Computed values

At the r²SCAN level, scandium cobalt silicide (Sc2Co3Si5) (#15) shows an electric field gradient V_zz at Sc of -1.02 ×10²¹ V/m², an EFG asymmetry parameter η at the Sc site of 0.85, a magnitude of the Sc quadrupole coupling constant of 5.45 MHz and a maximum scandium nuclear quadrupole resonance (NQR) frequency of 1.08 MHz.

According to r²SCAN, Na2PaMoO6 (C2/m) has an electric field gradient V_zz at Na of -0.48 ×10²¹ V/m², an EFG asymmetry parameter η at the Na site of 0.02, a magnitude of the Na quadrupole coupling constant of 1.20 MHz, a maximum sodium nuclear quadrupole resonance (NQR) frequency of 0.602 MHz, an electric field gradient V_zz at Mo of 2.39 ×10²¹ V/m² and an EFG asymmetry parameter η at the Mo site of 0.60.